Within DFT (PBEsol), wurtzite AlN with Ga on 12.5% of the cation sites and Lu on 12.5% of the cation sites (stress-free, one quasi-random Al36Ga6Lu6N48 cell, uniform polarization reversal through the layered hexagonal structure) (remark: the same calculation in r2SCAN+rVV10 missed its lab check; real films switch at far lower fields) is found to have a theoretical intrinsic coercivity from the steepest slope of the polarization-reversal path, forward of 24.5 MV/cm and a theoretical intrinsic coercivity from the steepest slope of the polarization-reversal path, backward of 24.7 MV/cm.
polar orthorhombic (Pca21) HfO2 with Mg on 3.12% of the cation sites and compensating vacancies on 1.56% of the O sites ((001) film at +2% biaxial strain, one quasi-random Hf31MgO63 cell, uniform polarization reversal with oxygen crossing the cation planes, through Pbcm) was studied in DFT (r2SCAN) (remark: the same calculation in r2SCAN+rVV10 missed its lab check; real films switch at far lower fields), where its theoretical intrinsic coercivity from the steepest slope of the polarization-reversal path, forward equals 17.9 MV/cm and its theoretical intrinsic coercivity from the steepest slope of the polarization-reversal path, backward equals 17.9 MV/cm.